compound & case & method & remark & result \\
\hline
bcc Mo symmetric tilt Σ9 (221)/[1-10] GB with Cr solute & area per solute atom of 0.89 nm² & r2SCAN meta-GGA & only its sign was checked against measurements & Rice-Wang strengthening energy per solute atom (positive = strengthening, negative = embrittling), solute in its most stable site on either fracture surface 0.13 eV; segregation-induced change in ideal work of fracture per unit area, solute at its most stable site on either fracture surface 0.02 J/m^2 \\
(101) twin boundary of MnP-structure NiSi doped with O on an interstitial site & area per solute atom of 1.01 nm² & DFT (PBEsol) & not checked against measurements; the fracture surfaces are metastable & Rice-Wang strengthening energy per solute atom (positive = strengthening, negative = embrittling), solute in its most stable site on either fracture surface -1.50 eV \\
Ti on Si at the coincident-site interface of tetragonal MoSi$_2$ (110) and β Si$_3$N$_4$ (0001) & A = 0.53 nm² per solute, coincidence lattice of 3:1 surface meshes, azimuthal rotation 29.9°, Si$_3$N$_4$ strained by 3.1% and 2.8% & r2SCAN meta-GGA & this method missed its lab check; an idealized interface, with no sites tried inside the Si3N4; may not be fully relaxed; the fracture surfaces are metastable & Rice-Wang embrittlement energy per solute atom, signed negative for embrittlers and positive for cohesion enhancers, solute ending up on the MoSi$_2$ fracture surface 0.59 eV; solute effect on work of separation, ΔW$_{sep}$ per unit area, solute on the MoSi$_2$ cleavage surface 0.18 J/m^2 \\
Mn substituting for Co at the Σ5 (310)[001] symmetric tilt grain boundary in fluorite CoSi2 & one solute atom per 0.89 nm² & r2SCAN meta-GGA & not checked against measurements; the host has moments that may be an artifact; the fracture surfaces are metastable & Rice-Wang strengthening energy per solute atom (positive = strengthening, negative = embrittling), solute in its most stable site on either fracture surface -0.34 eV; segregation-induced change in ideal work of fracture per unit area, solute at its most stable site on either fracture surface -0.06 J/m^2; surface segregation energy from a substitutional site in bulk CoSi$_2$, solute at its most stable site on either fracture surface (negative if bound) -1.84 eV \\
Pd at the Σ7 (321)[-111] symmetric tilt grain boundary in fcc Cu & one solute atom per 0.96 nm² & DFT (PBEsol) & only its sign in r2SCAN was checked against measurements & Rice-Wang strengthening energy per solute atom (positive = strengthening, negative = embrittling), solute in its most stable site on either fracture surface 0.19 eV \\
Pd-segregated Cu(001)/TiN(001) coincidence interface & A = 0.83 nm² per solute, coincidence lattice of 13:9 surface meshes, azimuthal rotation 33.7°, TiN strained by 1.5% and 1.5% & DFT (PBEsol) & the same calculation in r2SCAN missed its lab check; an idealized interface, with no sites tried inside the TiN & Δ(2γ_int) per solute atom in the Rice-Wang model, solute on the Cu fracture surface (negative = embrittling) 0.31 eV \\
Co substituting for Ni at the NiAl(110)/Si-terminated 3C-SiC(111) coincidence interface & A = 1.16 nm² per solute, coincidence lattice of 10:14 surface meshes, azimuthal rotation 10.9°, SiC strained by 1.4% and -0.6% & DFT (PBEsol) & the same calculation in r2SCAN missed its lab check; an idealized interface, with no sites tried inside the SiC & Rice-Wang embrittlement energy per solute atom, signed negative for embrittlers and positive for cohesion enhancers, solute ending up on the NiAl fracture surface 0.20 eV \\
P at the Σ5 (210)[001] symmetric tilt grain boundary in bcc W & one solute atom per 0.90 nm² & r2SCAN meta-GGA & only its sign was checked against measurements; may depend strongly on the coverage & Rice-Wang strengthening energy per solute atom (positive = strengthening, negative = embrittling), solute in its most stable site on either fracture surface -1.67 eV; segregation-induced change in ideal work of fracture per unit area, solute at its most stable site on either fracture surface -0.30 J/m^2 \\
chlorine substituted for aluminum at the coincidence interface of RuAl(110) and oxygen-terminated alpha-quartz SiO$_{2}$(0001) & one solute atom per 1.26 nm², with SiO$_{2}$ strained 1.1% and -1% to fit a 10:6 surface-cell match at 0° rotation & RPBE & the same calculation in r2SCAN missed its lab check; an idealized interface, with no sites tried inside the SiO2; the partner has distorted; the host has moments that may be an artifact; the interface was relaxed in a higher electronic state; a lower, rearranged form isn't counted; the conductor would break within itself first; the fracture surfaces are metastable; the bare oxygen-rich face may have a lower form & Rice-Wang embrittlement energy per solute atom, signed negative for embrittlers and positive for cohesion enhancers, solute ending up on the RuAl fracture surface -1.65 eV \\
Cu atom replacing Si at the coincident-lattice interface between tetragonal MoSi$_2$(110) and the (0001) face of Ti & solute coverage 1 atom per 0.71 nm², 4:9 coincidence cell, 0.1° rotation, Ti strained 2.8% and 2.5% & r2SCAN meta-GGA & this method missed its lab check; an idealized interface, with no sites tried inside the Ti; a lower structure may exist; a lower, rearranged form isn't counted; the conductor would break within itself first & Δ(2γ_int) per solute atom in the Rice-Wang model, solute on the Ti fracture surface (negative = embrittling) 0.17 eV; change in work of separation per unit area (solute on the Ti fracture surface) 0.04 J/m^2 \\
Zr at the fcc Al Σ5 (310)[001] symmetric tilt GB & area per solute atom of 1.01 nm² & DFT (PBEsol) & only its sign in r2SCAN was checked against measurements; may depend on the cell's size & solute-induced change in the work of separation per solute atom in the Rice-Wang model, solute staying where cleavage leaves it (negative = embrittling) 1.17 eV \\
Ti substituting for Si at the coincidence interface of tetragonal MoSi2(110) with Ti-terminated TiN(111) & A = 0.71 nm² per solute, coincidence lattice of 4:9 surface meshes, azimuthal rotation 0.1°, TiN strained by 0.9% and 0.6% & DFT (PBEsol) & the same calculation in r2SCAN missed its lab check; an idealized interface, with no sites tried inside the TiN; the conductor would break within itself first & Rice-Wang embrittlement energy per solute atom, signed negative for embrittlers and positive for cohesion enhancers, solute ending up on the MoSi$_2$ fracture surface -0.79 eV \\
Mn substituting for Mo at the (211) twin boundary in C11b MoSi2 & one solute atom per 0.85 nm² & r2SCAN meta-GGA & not checked against measurements & Rice-Wang strengthening energy per solute atom (positive = strengthening, negative = embrittling), solute in its most stable site on either fracture surface -0.81 eV; segregation-induced change in ideal work of fracture per unit area, solute at its most stable site on either fracture surface -0.15 J/m^2; surface segregation energy from a substitutional site in bulk MoSi$_2$, solute at its most stable site on either fracture surface (negative if bound) -1.32 eV \\
P-segregated W(001)/TiN(001) coincidence interface & A = 0.80 nm² per solute, coincidence lattice of 8:9 surface meshes, azimuthal rotation 45°, TiN strained by -0.2% and -0.2% & DFT (PBEsol) & the same calculation in r2SCAN missed its lab check; an idealized interface, with no sites tried inside the TiN & Δ(2γ_int) per solute atom in the Rice-Wang model, solute on the W fracture surface (negative = embrittling) -1.73 eV \\
Ru substituting for Al at the coincidence interface of Al$_3$Sc(111) with N-terminated TiN(111) & A = 0.87 nm² per solute, coincidence lattice of 1:4 surface meshes, azimuthal rotation 0°, TiN strained by -3.4% and -3.4% & r2SCAN meta-GGA & this method missed its lab check; an idealized interface, with no sites tried inside the TiN; the conductor would break within itself first & Rice-Wang embrittlement energy per solute atom, signed negative for embrittlers and positive for cohesion enhancers, solute ending up on the Al$_3$Sc fracture surface 0.56 eV; solute effect on work of separation, ΔW$_{sep}$ per unit area, solute on the Al$_3$Sc cleavage surface 0.10 J/m^2 \\
tin at the coincidence-lattice interface between Mo(110) and the N-terminated (000-1) face of wurtzite-structure AlN & A = 0.84 nm² per solute, coincidence lattice of 6:5 surface meshes, azimuthal rotation 19.5°, AlN strained by 1.4% and -0.6% & r2SCAN meta-GGA & this method missed its lab check; an idealized interface, with no sites tried inside the AlN; includes a transfer of charge that parted faces wouldn't have & Rice-Wang embrittlement energy per solute atom, signed negative for embrittlers and positive for cohesion enhancers, solute ending up on the AlN fracture surface -3.44 eV; solute effect on work of separation, ΔW$_{sep}$ per unit area, solute on the AlN cleavage surface -0.65 J/m^2 \\
interfacial Ti in the Rh(111)/N-TaN(0001) coincidence interface (N-terminated TaN, WC structure type) & A = 1.00 nm² per solute, coincidence lattice of 16:13 surface meshes, azimuthal rotation 13.9°, TaN strained by 1.5% and 1.5% & RPBE & the same calculation in r2SCAN missed its lab check; an idealized interface, with no sites tried inside the TaN; the fracture surfaces are metastable & Δ(2γ_int) per solute atom in the Rice-Wang model, solute on the Rh fracture surface (negative = embrittling) 0.82 eV \\
interstitial O at the coincidence interface of Si-terminated NiSi2(111) with O-terminated α-quartz SiO2(0001) & A = 0.88 nm² per solute, coincidence lattice of 7:4 surface meshes, azimuthal rotation 19.1°, SiO$_2$ strained by 2.4% and 2.4% & r2SCAN meta-GGA & this method missed its lab check; an idealized interface, with no sites tried inside the SiO2; the partner has distorted; may depend strongly on the coverage; the conductor would break within itself first; the bare oxygen-rich face may have a lower form & Rice-Wang embrittlement energy per solute atom, signed negative for embrittlers and positive for cohesion enhancers, solute ending up on the NiSi$_2$ fracture surface 0.99 eV; solute effect on work of separation, ΔW$_{sep}$ per unit area, solute on the NiSi$_2$ cleavage surface 0.18 J/m^2 \\
Mn substituting for Ir at the coincidence interface of IrAl(110) with Ta-terminated WC-type TaN(0001) & A = 1.14 nm² per solute, coincidence lattice of 9:16 surface meshes, azimuthal rotation 5.9°, TaN strained by -0.4% and -4.2% & r2SCAN meta-GGA & this method missed its lab check; an idealized interface, with no sites tried inside the TaN; the host has moments that may be an artifact; the conductor would break within itself first & Rice-Wang embrittlement energy per solute atom, signed negative for embrittlers and positive for cohesion enhancers, solute ending up on the IrAl fracture surface -0.80 eV; solute effect on work of separation, ΔW$_{sep}$ per unit area, solute on the IrAl cleavage surface -0.11 J/m^2 \\
Mg at the coincidence interface of Ir(111) with Ti-terminated TiN(111) & one solute atom per 1.02 nm², matched at 16:13 surface cells, rotated by 13.9°, TiN strained by 0.8% and 0.8% & r2SCAN meta-GGA & this method missed its lab check; an idealized interface, with no sites tried inside the TiN; the conductor would break within itself first & Δ(2γ_int) per solute atom in the Rice-Wang model, solute on the Ir fracture surface (negative = embrittling) -0.81 eV; change in work of separation per unit area (solute on the Ir fracture surface) -0.13 J/m^2 \\
Pd at the (11-22)[1-100] symmetric tilt grain boundary in hcp Ru & one solute atom per 0.95 nm² & r2SCAN meta-GGA & only its sign was checked against measurements; the host has moments that may be an artifact & Rice-Wang strengthening energy per solute atom (positive = strengthening, negative = embrittling), solute in its most stable site on either fracture surface -1.00 eV; segregation-induced change in ideal work of fracture per unit area, solute at its most stable site on either fracture surface -0.17 J/m^2 \\
aluminum segregated at the Ru(0001)∥TiN(001) coincidence interface & A = 1.01 nm² per solute, coincidence lattice of 16:11 surface meshes, azimuthal rotation 4.3°, TiN strained by 3.1% and -0.2% & r2SCAN meta-GGA & this method missed its lab check; an idealized interface, with no sites tried inside the TiN & Rice-Wang embrittlement energy per solute atom, signed negative for embrittlers and positive for cohesion enhancers, solute ending up on the TiN fracture surface 2.26 eV; solute effect on work of separation, ΔW$_{sep}$ per unit area, solute on the TiN cleavage surface 0.36 J/m^2 \\
Ru at the coincidence interface of Ir(111) with Si-terminated 3C-SiC(111) & one solute atom per 0.77 nm², matched at 4:3 surface cells, rotated by 30°, SiC strained by 1.9% and 1.9% & RPBE & the same calculation in r2SCAN missed its lab check; an idealized interface, with no sites tried inside the SiC; the conductor would break within itself first; includes a transfer of charge that parted faces wouldn't have & Rice-Wang embrittlement energy per solute atom, signed negative for embrittlers and positive for cohesion enhancers, solute ending up on the SiC fracture surface 0.13 eV \\
Ag at the coincidence interface of Ru(0001) with Ta-terminated WC-type TaN(0001) & one solute atom per 1.01 nm², matched at 16:13 surface cells, rotated by 13.9°, TaN strained by 2.2% and 2.2% & DFT (PBEsol) & the same calculation in r2SCAN missed its lab check; an idealized interface, with no sites tried inside the TaN; the conductor would break within itself first & Rice-Wang embrittlement energy per solute atom, signed negative for embrittlers and positive for cohesion enhancers, solute ending up on the TaN fracture surface -1.64 eV \\